Calculations on the reaction Si-O + H2O → Si-OH + H-O of one molecule with one Si-O bond in amorphous ZrSiO4 (at one 1.62 Å bond picked for a low product, with the attacked Si bonded to 4 O, and the leaving O to 1 Si and 2 Zr at angles of 90° and 171° to the bond) with r2SCAN+rVV10 (remark: a learned potential made the glass; other bonds change too; the attacked bond doesn't fully break) yield a zero-point correction to the reaction energy (from the free gas and the empty glass) of 0.11 eV. With r2SCAN+rVV10, we obtain for the reaction H* + H* → H2(g) (recombinative desorption; both atoms leave one Si atom) with both atoms from the first of two neighbouring top atoms that aren't dimerised (SiH-H and SiH-H) on strained Si(001)-2x1:H (+3.0% in-plane, negative for compression) (2.51 nm² cell) a zero-point correction to the reaction energy (to the separated products) of -0.16 eV. With r2SCAN+rVV10, we obtain for the reaction SiH4(g) → SiH3* + H* (dissociative adsorption) at two neighbouring top atoms (bare Si and bare Si) on otherwise H-covered 4H-SiC(0001) (0.98 nm² cell) (remark: its electronic state is in doubt) a zero-point correction to the reaction energy (from the separated reactants to the product) of 0.09 eV. With r2SCAN+rVV10, we obtain for the reaction Br* + H* → HBr(g) (recombinative desorption) at two neighbouring top atoms (Ge-Br and Ge-H) on Ge(111) with H termination away from the reaction site (1.25 nm² cell) a zero-point correction to the reaction energy (to the separated products) of -0.07 eV. With r2SCAN+rVV10, we obtain for the reaction Si2H6(g) → Si2H5* + H* (dissociative adsorption; Si2H5 goes to the Ge atom and H to the Si atom) at neighbouring atoms of two dimers in one row (bare Si and bare Ge) on clean (001) surface of silicon with 2×1 periodicity (2.36 nm² cell) (remark: a state with two lone dangling bonds may have a lower, spin-polarized form) a zero-point correction to the reaction energy (from the separated reactants to the product) of 0.03 eV. Calculations on the reaction Ga-O + H2 → Ga-H + H-O of one molecule with one Ga-O bond in amorphous InGaZnO4 (at one 1.84 Å bond picked for a low product, with the attacked Ga bonded to 4 O, and the leaving O to 2 Ga and 1 Zn at angles of 89° and 96° to the bond) with r2SCAN+rVV10 (remark: a learned potential made the glass; other bonds change too; reducing the cations instead may be far more favourable) yield a zero-point correction to the reaction energy (from the free gas and the empty glass) of 0.25 eV. With r2SCAN+rVV10, we obtain for the reaction Si-F + HF → Si-F + HF of one molecule with one Si-F bond in amorphous fluorinated silicon oxide (SiOF) with 7 at.% fluorine (simulation cell Si36F8O68) (at one 1.58 Å bond picked for a low transition state, with the attacked Si bonded to F at 1.58, O at 1.60, O at 1.61 and O at 1.61 Å, and the leaving F to Si at 1.58 Å, the 1st of 2 such) (remark: the glass is a bond-switching model; an exchange, so it measures only a rearrangement of the glass) a zero-point correction to the reaction energy (from the free gas and the empty glass, with the by-product removed to the gas) of 0.00 eV. With r2SCAN+rVV10, we obtain for the reaction O-H* + (O)2AlCl* → (O)3Al* + HCl (later ligand exchange; following O-H* + AlCl3 → O-AlCl2* + HCl and then O-H* + O-AlCl2* → (O)2AlCl* + HCl; the grafted Al is bonded to two O and one OH of the surface) on hydroxylated (0001) surface of α-Al2O3 with a bridging OH density of 15.3 nm⁻² (1.37 nm² cell) a zero-point correction to the reaction energy (to the separated products) of -0.16 eV. Calculations on the etch step *Hf + *OH + HI(g) → *Hf-I + H2O(g) (HI turning OH into H2O) on aminated monoclinic HfO2(001) with bridging NH2 at 3.8 per nm² and bridging OH at 3.8 per nm² (1.06 nm² cell) with r2SCAN+rVV10 (remark: other bonds change too; the surface is metastable, as it has a lower form) yield a zero-point correction to the reaction energy (from the separated reactants to the separated products) of 0.05 eV. Calculations on the ligand transfer O* + NbCl5 → O-NbCl4* + Cl*, which hands Cl to a top In atom (originally bonded to 5 O) on bare bixbyite In2O3(111) (1.78 nm² cell) with r2SCAN+rVV10 (remark: other bonds change too) yield a zero-point correction to the reaction energy (from the separated reactants to the product) of 0.04 eV. With r2SCAN+rVV10, we obtain for the etch step *ZnF2 + HCl(g) → *ZnF2-Cl + H (on 1 F) (HCl splitting its H-Cl bond) on fluorinated wurtzite ZnO(0001), with 5.6 bridging F per nm² (1.08 nm² cell) (remark: other bonds change too; the polar slab has an unscreened field; the product isn't quite the equation's) a zero-point correction to the reaction energy (from the separated reactants to the product) of 0.11 eV. Calculations on the etch step *Al + *OH + HBr(g) → *Al-Br + H2O(g) (HBr turning OH into H2O) on AlN(10-10), with one OH on each top Al and one H on each top N (0.93 nm² cell) with r2SCAN+rVV10 (remark: the surface is metastable, as it has a lower form) yield a zero-point correction to the reaction energy (from the separated reactants to the separated products) of 0.05 eV.